Calculated properties

Ga4 K1 Na3 Te8 (space group #89) was studied in r2SCAN+rVV10, where its calculated energy gap equals 0.57 eV.

Within r²SCAN, a neutral vacancy on the Pd sublattice (V_Pd) in Ba1 Pd1 Pt2 (space group #8) is found to have a total magnetic moment difference (cell with one vacancy minus perfect cell) of 0.00 Bohr magnetons.